Computed values

Formula	Space group	System	Functional	Remark	Result
orthorhombic S₃Zr	Cmcm	mobile electrons	r2SCAN + SOC	-	Seebeck coefficient (1e+18 cm⁻³ doping, 600 K) -596 μV K⁻¹; Seebeck coefficient (1e+19 cm⁻³ doping, 600 K) -398 μV K⁻¹; Seebeck coefficient (1e+20 cm⁻³ doping, 600 K) -207 μV K⁻¹; Seebeck coefficient (1e+21 cm⁻³ doping, 600 K) -76 μV K⁻¹
orthorhombic B₂CaRh₂	Fddd	mobile electrons	r2SCAN + SOC	The undoped crystal's own electrons and holes change the coefficient by 10 μV/K or more up to 10²¹ per cm³ at 300 K, up to 10²¹ at 600 K and up to 10²¹ at 900 K, and the second set's often at heavier doping and lower temperature too. Those values, of which some even have their sign reversed, hang on the overlap, and on giving electrons and holes the same relaxation time. r2SCAN can close a real gap. HSE06 gives these bands no gap	Seebeck coefficient (1e+18 cm⁻³ doping, 600 K) 13 μV K⁻¹; Seebeck coefficient (1e+19 cm⁻³ doping, 600 K) 13 μV K⁻¹; Seebeck coefficient (1e+20 cm⁻³ doping, 600 K) 12 μV K⁻¹; Seebeck coefficient (1e+21 cm⁻³ doping, 600 K) -1 μV K⁻¹
inverse spinel Ga₂MgO₄	P4₁22	mobile electrons	HSE06 + SOC	-	Seebeck coefficient (1e+18 cm⁻³ doping, 600 K) -431 μV K⁻¹; Seebeck coefficient (1e+19 cm⁻³ doping, 600 K) -238 μV K⁻¹; Seebeck coefficient (1e+20 cm⁻³ doping, 600 K) -84 μV K⁻¹
InGa2AlS6	C2/c	electrons	r2SCAN + SOC	-	Seebeck coefficient (1e+18 cm⁻³ doping, 600 K) -497 μV K⁻¹; Seebeck coefficient (1e+19 cm⁻³ doping, 600 K) -309 μV K⁻¹; Seebeck coefficient (1e+20 cm⁻³ doping, 600 K) -161 μV K⁻¹; Seebeck coefficient (1e+21 cm⁻³ doping, 600 K) -60 μV K⁻¹